DFT results

Formula & Symmetry & Theory & Result \\
\hline
AlPtTa & F-43m, cubic & DFT-r2SCAN & shortest Pt–Al bond length 2.61 angstrom; shortest Ta–Pt bond length 2.61 angstrom \\
Sr2Pt4InSb3 & P-4m2 & DFT-r2SCAN & shortest Pt–Sb bond length 2.63 angstrom; shortest Pt–In bond length 2.70 angstrom; shortest Sr–Pt bond length 3.48 angstrom \\
Al2Au5Zn & C2/c, monoclinic & DFT-r2SCAN & shortest Au–Zn bond length 2.52 angstrom; shortest Au–Al bond length 2.56 angstrom \\
CdPt2Zn & P4/mmm, tetragonal & DFT-r2SCAN & shortest Pt–Zn bond length 2.63 angstrom; shortest Pt–Cd bond length 2.88 angstrom \\
CaEuV2O6 & Pmn21 & r2SCAN+U & shortest V–O bond length 1.88 angstrom; shortest Ca–O bond length 2.34 angstrom; shortest Eu–O bond length 2.36 angstrom \\
AsPd5Y & P4/mmm, tetragonal & DFT-r2SCAN & shortest Pd–As bond length 2.52 angstrom; shortest Y–Pd bond length 2.88 angstrom \\
WMnAl & I4mm & DFT-r2SCAN & shortest W–Mn bond length 2.49 angstrom; shortest Mn–Al bond length 2.57 angstrom \\
LuPo & Fm-3m & r2SCAN+rVV10 & shortest Lu–Po bond length 3.09 angstrom \\